delafossite PdCoO2 in #166, N on the O site, 1 out of 14 / PBE / substitution energy 2.33 eV
PtNiAl2 in #31, (100) slab, thickness t = 4.1 Å / LDA (remark: doubtful) / DOS near E_F (about ±0.2 eV) 0.370 states/eV per atom
FeSi2 in P4/mmm, neutral B interstitial, 24-atom cell / r2SCAN / DOS near E_F (about ±0.4 eV) 0.335 states/eV per atom / spin polarization near the Fermi level 28.58 % / maximum site-projected spin moment 0.999 Bohr magnetons
FePd4 in #166 / PBE / DOS near E_F (about ±0.4 eV) 1.149 states/eV per atom / spin polarization near the Fermi level -24.67 % / maximum site-projected spin moment 3.085 Bohr magnetons
CoNiSi4 in #123, (101) slab, thickness t = 6.2 Å / PBEsol / average nearest-neighbor distance 2.274 angstrom / film thickness t from the outermost nuclear positions 4.448 angstrom / smallest interatomic separation 2.252 angstrom
IrO2 in #205, (001) slab, thickness t = 7.3 Å / PBE / DOS near E_F (about ±0.2 eV) 0.707 states/eV per atom
Pd4Si3Ge in Pm / r2SCAN (remark: doubtful: it includes the strain energy of another functional's geometry) / E_f -0.48 eV per atom
In3Ga2As5 in Imm2 / r2SCAN / unit-cell parameter a 4.190 angstrom / cell length b 21.04 angstrom / cell length c 5.918 angstrom / density 5.465 g cm⁻³ / average nearest-neighbor distance 2.522 angstrom / smallest interatomic separation 2.455 angstrom
Sb2SSeTe in #11, (010) slab, thickness t = 8.1 Å / PBE / calculated E_g^dir 1.275 eV
InAl2As3 in #44, (010) slab, thickness t = 12.4 Å / RPBE+D3 / electron affinity χ 3.98 eV
BaCd2CTe in #156, (11-20) slab, thickness t = 8.8 Å / PBE / VBM depth below vacuum 3.86 eV
WMo in Amm2 / TPSS / calculated bandgap 0.00 eV